DFT results

## Zr at the Mo/β-Si3N4 coincidence phase boundary, (110) plane of Mo against (0001) plane of β-Si3N4, preferred site, area per solute 1.05 nm², surface cell ratio 15:2, relative rotation 19.5°, residual Si3N4 strain 3.6% / 1.5%
r2SCAN meta-GGA results
remark: an idealized interface, with no sites tried inside the Si3N4
shortest Zr-N distance from the solute: 2.19 Å
shortest Zr-Mo distance from the solute: 2.79 Å
shortest Zr-Si distance from the solute: 3.01 Å
Bader charge of the Zr solute: 1.54 e
Voronoi volume of the Zr solute: 16.6 Å³